{"formula": "CoFeHf6", "sg": "Amm2", "xc": "r²SCAN", "volume [Å³/atom]": 19}
{"formula": "Pt2ScO6", "sg": "P-31m", "xc": "r²SCAN", "volume [Å³/atom]": 11}
{"formula": "SrCaCo", "sg": "C2/m", "xc": "r²SCAN+rVV10", "volume [Å³/atom]": 34}
{"formula": "Ni12Gd2As7", "sg": "P-6", "xc": "r²SCAN", "volume [Å³/atom]": 14}
{"formula": "LiTl2CmCl6", "sg": "P-1", "xc": "r²SCAN+rVV10", "volume [Å³/atom]": 27}
{"formula": "Au2AgSr3", "sg": "Cmmm", "xc": "r²SCAN", "volume [Å³/atom]": 28}
{"formula": "Mn2NbP12", "sg": "C2/c", "xc": "r²SCAN", "volume [Å³/atom]": 15}
{"formula": "CuBaNaF6", "sg": "P312", "xc": "r²SCAN", "volume [Å³/atom]": 16}
{"formula": "C21H16N2", "sg": "P-1", "xc": "r²SCAN+rVV10", "volume [Å³/atom]": 9}
{"formula": "IrCuAgO4", "sg": "Imma", "xc": "r²SCAN", "volume [Å³/atom]": 12}
{"formula": "C7H12O10SZn", "sg": "Cc", "xc": "r²SCAN+rVV10", "volume [Å³/atom]": 9}
{"formula": "PtHoGe", "sg": "Pnma", "xc": "r²SCAN", "volume [Å³/atom]": 19}